Calculated properties

Formula & Functional & Length of the new platinum–silicon bond in the first reaction product [Å] & Pt–Si Mayer bond order in the first product (new bond) & Charge on Pt in the first product from Hirshfeld population analysis [e] & new Si–Cl bond length in the second product [Å] & MBO of the newly formed Si–Cl bond in product 2 & Si Hirshfeld charge (product 2) [e] \\
\hline
gas-phase silyl group transfer between PtCl₂(CO)₂ and Si₂Cl₆ producing Pt(SiCl₃)Cl(CO)₂ and SiCl₄ & ωB97X-D3(BJ) & 2.31 & 0.91 & 0.21 & 2.02 & 1.25 & 0.34 \\